r2SCAN-L run on V2Sn (I4/mmm) finished: mean density of states in a window of roughly ±0.2 eV centred on EF = 0.682 states/eV per atom, Fermi velocity averaged over the Fermi surface = 3.149 10⁵ m/s
optPBE-vdW run on ZrTaSnSe6 (Cm) finished: mean density of states in a window of roughly ±0.2 eV centred on EF = 0.279 states/eV per atom
PBEsol run on purple plague (AuAl2) (Fm-3m), +2% biaxial strain in the (111) plane, other dimensions held finished: mean density of states in a window of roughly ±0.2 eV centred on EF = 0.312 states/eV per atom, Fermi velocity averaged over the Fermi surface = 10.74 10⁵ m/s, strain energy Es = 10.78 meV atom⁻¹, ⟨σ∥⟩ (tension positive) = 4.700 GPa
r²SCAN run on NiFe3O6 (Cmmm), -3% [001] uniaxial strain finished: mean density of states in a window of roughly ±0.2 eV centred on EF = 0.199 states/eV per atom, spin polarization near the Fermi level = -42.92 %, highest spin moment of any atom = 3.872 Bohr magnetons, strain energy Es = 8.062 meV atom⁻¹, tension-positive uniaxial stress = -8.274 GPa
revTPSS run on UWN4 (P4/mmm), +0.5% biaxial strain in the (001) plane finished: mean density of states in a window of roughly ±0.2 eV centred on EF = 0.406 states/eV per atom
OFR2 run on Zr2S (P63/mmc), pressurized to 10 GPa finished: mean density of states in a window of roughly ±0.2 eV centred on EF = 0.422 states/eV per atom
HSE06 run on LaPtPb2Si (I4mm) finished: mean density of states in a window of roughly ±0.2 eV centred on EF = 0.255 states/eV per atom
HSE06 run on Rh4Zn3Sn (I4/mmm) finished: mean density of states in a window of roughly ±0.2 eV centred on EF = 0.254 states/eV per atom